First-principles data

Q: What does ωB97M-V//ωB97X-D3(BJ) give for SiF(NH2)⁺ formation via neutral loss of NH2 from SiF(NH2)2⁺ in the gas phase (remark: not checked against measurements)?
A: The dissociation energy (T = 0 K) is 5.50 eV.

Q: What does r²SCAN+rVV10 on r²SCAN geometries give for interstitial In in amorphous Ta2O5 (defect charge +3, ensemble average over cells) (remark: not checked against measurements; a learned potential made the glass)?
A: The ΔE‡ for 10 Å migration from the lowest-energy site is 2.15 eV.

Q: What does transition-state theory on PBEsol give for an isolated Ru adatom at the B-type step of Ru(0001), triangular microfacet, with every third step-edge site occupied by Sn (remark: the same calculation in r2SCAN+rVV10 missed its lab check on barriers; functionals disagree on its spin; the added element's arrangement is assumed)?
A: The intralayer hop rate per path on the terrace, 25 °C is 0.0013 s⁻¹, the intralayer hop rate per path on the terrace, 100 °C is 1.7 s⁻¹, the intralayer hop rate per path on the terrace, 250 °C is 5700 s⁻¹ and the intralayer hop rate per path on the terrace, 400 °C is 520000 s⁻¹.

Task: estimate the ωB97M-V/SMD//B3LYP-D4 result for the transition state in the aqueous cleavage of the Ta-O bond of TaO(OH)2-OTaO(OH)2 (a cluster model of Ta2O5) by acid hydrolysis with H3O⁺ (1 further explicit water, etchant at 1 mol/L, hydrolysis; at this point: Ta-O breaks).
Answer: WBI of the Ta–O bond to the leaving group 0.04, partial charge on the central Ta from IAO population analysis 2.02 e and intrinsic atomic orbital (IAO) charge of the departing oxygen -0.79 e

Q: What does r²SCAN+rVV10 give for SiMe4 adsorbed on β-Si3N4(0001) with 6.0 NH2 and 6.0 NH per nm² (molecular adsorption, coverage 0.67 nm⁻²)?
A: The Q_Bader(adsorbate), net is -0.01 e and the vacuum energy level shift on adsorption is 0.09 eV.

Task: estimate the rev-vdW-DF2 result for the (1 1 0) surface plane of tetragonal copper dialuminide in I4/mcm, No. 140 (outer planes as cut: Cu2/Al/Al2/Al at depths of 0.0/0.8/2.1/3.5 Å, axes: 6.0 × 6.0 × 4.9 Å) (remark: not checked against measurements).
Answer: specific surface energy (at mid-range chemical potentials) 2.00 J/m^2, specific surface energy (Al-poor limit) 1.96 J/m^2 and specific surface energy (Al-rich limit) 2.04 J/m^2

Task: estimate the ωB97M(2)//PBE0-D3(BJ) result for the gas-phase reaction HfMe4 + H2O → HfMe3(OH) + CH4 (remark: not checked against measurements; a structure keeps a stray imaginary mode; the reactants first form a complex; the barrier from the reactants' complex may be much higher).
Answer: ΔH‡ (298 K), one step, relative to separated reactants -10.6 kJ/mol

Task: estimate the PBEsol ΔSCF on r²SCAN geometries result for the (V_O + Mg_Si) complex in alpha-quartz silica in P3221, No. 154 (charge 0, atom: Mg with 3 O at 1.82 to 1.84 Å, part of the defect) (remark: such values missed their lab check, which had only other elements; an unsure alignment; the frozen core may make Mg's shifts 10 to 20% too large).
Answer: Mg 2p binding energy minus that of magnesium substituting for silicon in charge state -2 2.90 eV